{"formula": "Co2O2(SO4)·3H2O", "sg": "P-1", "xc": "r2SCAN+rVV10", "ΔHf [eV atom⁻¹]": -1.21}
{"formula": "tetragonal Cs₆Po₂BrCl", "sg": "P4mm", "xc": "r2SCAN+rVV10", "ΔHf [eV atom⁻¹]": -1.52}
{"formula": "triclinic TlMnO₄H₃", "sg": "P1", "xc": "r2SCAN+U+rVV10", "ΔHf [eV atom⁻¹]": -1.25}
{"formula": "tetragonal Pt₄LaB₄", "sg": "P4₂/n", "xc": "PBE", "ΔHf [eV atom⁻¹]": -0.49}
{"formula": "tetragonal Cr₃Na₂Si₂O₈", "sg": "I4", "xc": "r2SCAN+U", "ΔHf [eV atom⁻¹]": -2.19}
{"formula": "K2NiF4-type FeK₂F₄", "xc": "r2SCAN+rVV10", "ΔHf [eV atom⁻¹]": -2.79}
{"formula": "BaB4O7", "sg": "C2", "xc": "PBE", "ΔHf [eV atom⁻¹]": -2.58}
{"formula": "tetragonal IrCo₃Fe₂Si₂", "sg": "P4̄m2", "xc": "r2SCAN", "ΔHf [eV atom⁻¹]": -0.39}
{"formula": "trigonal GaAuZn₂O₄", "sg": "P3m1", "xc": "r2SCAN", "ΔHf [eV atom⁻¹]": -1.29}
{"formula": "orthorhombic RuTh₂Si₃", "sg": "C222₁", "xc": "r2SCAN", "ΔHf [eV atom⁻¹]": -0.84}
{"formula": "tetragonal Sn₄MnTi", "sg": "P4/nbm", "xc": "r2SCAN", "ΔHf [eV atom⁻¹]": -0.07}
{"formula": "matlockite-type barium bromide fluoride", "xc": "r2SCAN", "ΔHf [eV atom⁻¹]": -3.44}
{"formula": "tetragonal Gd-211 (BaGd₂CuO₅)", "sg": "P4/mbm", "xc": "PBE", "ΔHf [eV atom⁻¹]": -2.62}
{"formula": "tetragonal CaSrSeS", "sg": "P4mm", "xc": "r2SCAN", "ΔHf [eV atom⁻¹]": -2.37}
{"formula": "triclinic S₈I", "sg": "P1̄", "xc": "r2SCAN+rVV10", "ΔHf [eV atom⁻¹]": 0.02}
{"formula": "RhTe4", "sg": "P21/c", "xc": "r2SCAN", "ΔHf [eV atom⁻¹]": -0.24}
{"formula": "tetragonal ThSeS", "sg": "P4/nmm", "xc": "r2SCAN+rVV10", "ΔHf [eV atom⁻¹]": -2.17}
{"formula": "triclinic RuLi₃O₃", "sg": "P1", "xc": "r2SCAN", "ΔHf [eV atom⁻¹]": -1.64}
{"formula": "Sr2AuBi", "sg": "Fm-3m", "xc": "r2SCAN+rVV10", "ΔHf [eV atom⁻¹]": -0.97}
{"formula": "cubic UCdBa₂O₆", "sg": "Fm3̄m", "xc": "r2SCAN", "ΔHf [eV atom⁻¹]": -2.95}
{"formula": "rhombohedral molybdenum sulfoselenide (MoSeS)", "sg": "R3̄m", "xc": "r2SCAN+D4", "ΔHf [eV atom⁻¹]": -0.87}
{"formula": "tetragonal Pt₄CoCr₃", "sg": "P4/mmm", "xc": "PBE", "ΔHf [eV atom⁻¹]": -0.24}
{"formula": "LaEuCoAl6", "sg": "F-43m", "xc": "PBE", "ΔHf [eV atom⁻¹]": -0.42}
{"formula": "rhombohedral GaLu₃O₆", "sg": "R3̄", "xc": "HSE06", "ΔHf [eV atom⁻¹]": -3.23}
{"formula": "monoclinic MoYI₄Br₂", "sg": "C2", "xc": "r2SCAN+rVV10", "ΔHf [eV atom⁻¹]": -1.09}
{"formula": "tetragonal Ru₂CaSiAs", "sg": "I4mm", "xc": "r2SCAN+rVV10", "ΔHf [eV atom⁻¹]": -0.78}
{"formula": "Re2Co2BeSi", "sg": "Cmcm", "xc": "r2SCAN", "ΔHf [eV atom⁻¹]": -0.31}
{"formula": "orthorhombic AuBiGd₄O₄", "sg": "Cmmm", "xc": "r2SCAN", "ΔHf [eV atom⁻¹]": -2.84}
{"formula": "TbSb", "sg": "Fm-3m", "xc": "PBE", "ΔHf [eV atom⁻¹]": -1.16}
{"formula": "monoclinic Au₂TlRbBr₆", "sg": "Cm", "case": "no spin", "xc": "r2SCAN+rVV10", "ΔHf [eV atom⁻¹]": -0.73}
{"formula": "monoclinic IrNaKO₄", "sg": "C2/c", "xc": "r2SCAN+rVV10", "ΔHf [eV atom⁻¹]": -1.29}
{"formula": "CsMnCl4", "sg": "P4/mbm", "xc": "r2SCAN+U+rVV10", "ΔHf [eV atom⁻¹]": -1.60}